With DFT (r2SCAN), we obtain for PtNi2V (I4/mmm, No. 139) a V-3d N(EF) per eV per V atom of 1.00, a Ni-3d N(EF) per eV per Ni atom of 0.52 and a Pt-5d N(EF) per eV per Pt atom of 0.34. With DFT (r2SCAN), we obtain for AlNiHf (P-62m, No. 189) a Hf-5d N(EF) per eV per Hf atom of 0.41, a Ni-3d N(EF) per eV per Ni atom of 0.24 and an Al-3p N(EF) per eV per Al atom of 0.14. Calculations on IrRu7O16 (Immm, No. 71) with DFT (r2SCAN) yield a Ru-4d N(EF) per eV per Ru atom of 0.72, an Ir-5d N(EF) per eV per Ir atom of 0.49 and an O-2p N(EF) per eV per O atom of 0.17. Calculations on Y2Ga5Al (I4/mmm) with DFT (r2SCAN) yield an Y-4d N(EF) per eV per Y atom of 0.50, a Ga-4s N(EF) per eV per Ga atom of 0.11, a Ga-4p N(EF) per eV per Ga atom of 0.27 and an Al-3p N(EF) per eV per Al atom of 0.25. Calculations on RhHfSc (P4/nmm, No. 129) with DFT (r2SCAN) yield a Sc-3d N(EF) per eV per Sc atom of 0.49, a Hf-5d N(EF) per eV per Hf atom of 0.56 and a Rh-4d N(EF) per eV per Rh atom of 0.41. Calculations on Sn2Co2La (P4/nmm, No. 129) with DFT (r2SCAN) yield a La-5d N(EF) per eV per La atom of 0.54, a La-4f N(EF) per eV per La atom of 0.12, a Co-3d N(EF) per eV per Co atom of 0.84, a Sn-5s N(EF) per eV per Sn atom of 0.032 and a Sn-5p N(EF) per eV per Sn atom of 0.24. Calculations on MnSc3B7 (Cmcm, No. 63) with DFT (r2SCAN) yield a Sc-3d N(EF) per eV per Sc atom of 0.56, a Mn-3d N(EF) per eV per Mn atom of 0.87 and a B-2p N(EF) per eV per B atom of 0.079. Calculations on Nb4FeS8 (C2/m, No. 12) with r2SCAN+rVV10 yield a Fe-3d N(EF) per eV per Fe atom of 0.67, a Nb-4d N(EF) per eV per Nb atom of 0.75 and a S-3p N(EF) per eV per S atom of 0.15. With DFT (r2SCAN), we obtain for Cu3ScSi2 (Immm, No. 71) a Sc-3d N(EF) per eV per Sc atom of 0.57, a Cu-3d N(EF) per eV per Cu atom of 0.10 and a Si-3p N(EF) per eV per Si atom of 0.28. Calculations on RbTaTe3 (P63/mmc) with r2SCAN+rVV10 yield a Ta-5d N(EF) per eV per Ta atom of 0.13, a Te-5s N(EF) per eV per Te atom of 0.002 and a Te-5p N(EF) per eV per Te atom of 0.58. Calculations on Cu2Bi2LaO4Se2 (I4/mmm, No. 139) with r2SCAN+rVV10 yield a La-5d N(EF) per eV per La atom of 0.008, a La-4f N(EF) per eV per La atom of 0.002, a Bi-6s N(EF) per eV per Bi atom of 0.020, a Bi-6p N(EF) per eV per Bi atom of 0.037, a Cu-3d N(EF) per eV per Cu atom of 0.43 and an O-2p N(EF) per eV per O atom of 0.016. Calculations on Y5Ge3 (I4/mcm, No. 140) with DFT (r2SCAN) yield an Y-4d N(EF) per eV per Y atom of 0.89, a Ge-4s N(EF) per eV per Ge atom of 0.009 and a Ge-4p N(EF) per eV per Ge atom of 0.13.